| compound | space group | system | functional | hole deformation potential Ξh [eV] |
|---|---|---|---|---|
| Ca3Al2Sb4 | Pnnm, No. 58 | temperature: 900, bands: hse06, carriers: holes, doping: 19 | strained cells' levels (r²SCAN, without spin-orbit coupling) | 1.9 |
| Ga2Te3 | I-42d, No. 122 | temperature: 600, bands: hse06, carriers: holes, doping: 19 | strained cells' levels (r²SCAN, without spin-orbit coupling) | 1.6 |
| Lu3Au3Bi2Sb2 | I213, No. 199 | temperature: 600, bands: hse06, carriers: holes, doping: 19 | strained cells' levels (r²SCAN, without spin-orbit coupling) | 0.8 |
| Si2TeS | Cc, No. 9 | temperature: 900, bands: hse06, carriers: holes, doping: 19 | strained cells' levels (r²SCAN, without spin-orbit coupling) | 2.0 |